Simulation summary

When C on the P site (CP) in monoclinic Sr3Ga2P4 in C2/c (8f site at (0.16, 0.08, 0.58), most favorable growth conditions for the defect) is calculated with r2SCAN with HSE06 band edges, the E_form at the VBM (q = +3) is 2.95 eV, the E_form at the VBM (q = +2) is 2.61 eV, the E_form at the VBM (q = 0) is 2.81 eV and the E_form at the VBM (q = -1) is 3.10 eV.